| compound | space group | method | remark | formation energy per atom [eV per atom] |
|---|---|---|---|---|
| Ta2Nb3C2N3 | P-6m2 | r²SCAN | - | -0.93 |
| W2IrPt | P4/mmm | PET-OMat-S (machine-learned potential) | - | -0.25 |
| ZnSiGeO5 | C2/c | r²SCAN | - | -2.12 |
| HgZnSTe | R3m | r²SCAN+D3(BJ) | doubtful: it includes the strain energy of another functional's geometry | -0.39 |